Simulation summary

Q: What does HSE06 + spin-orbit coupling give for mobile holes (h⁺) in thiogallate-type cadmium aluminum selenide?
A: The absolute Seebeck coefficient S(T = 600 K) at doping level N = 1e+18 cm⁻³ is 734 uV/K, the absolute Seebeck coefficient S(T = 600 K) at doping level N = 1e+19 cm⁻³ is 536 uV/K, the absolute Seebeck coefficient S(T = 600 K) at doping level N = 1e+20 cm⁻³ is 340 uV/K and the absolute Seebeck coefficient S(T = 600 K) at doping level N = 1e+21 cm⁻³ is 160 uV/K.

Q: What does HSE06 + spin-orbit coupling give for n-type carriers in Ba₄ZrTi₃O₁₂ (space group #166)?
A: The absolute Seebeck coefficient S(T = 600 K) at doping level N = 1e+18 cm⁻³ is -555 uV/K, the absolute Seebeck coefficient S(T = 600 K) at doping level N = 1e+19 cm⁻³ is -359 uV/K, the absolute Seebeck coefficient S(T = 600 K) at doping level N = 1e+20 cm⁻³ is -180 uV/K and the absolute Seebeck coefficient S(T = 600 K) at doping level N = 1e+21 cm⁻³ is -83 uV/K.